First-principles data

DD-RSH-CAM run on zinc blende BP, Na substitutional on B finished: d_NN(Na–P) at q = -2 = 2.26 Å, Na dopant offset from the lattice site at q = -2 = 0.68 Å